r2SCAN run on In3ScO6 (space group R-3), +3.6% shear strain between [11-20] and [0001] (remark: doubtful) finished: harmonic average of the effective mass of holes over crystal directions = 2.153 m_e
r2SCAN+D3(BJ) run on rhombohedral ordered Sb2S0.5Se1.5Te (space group #160), -3% biaxial strain in the (0001) plane, other dimensions held (remark: doubtful: the gap is so narrow that the bands may be inverted) finished: harmonic average of the effective mass of holes over crystal directions = 0.243 m_e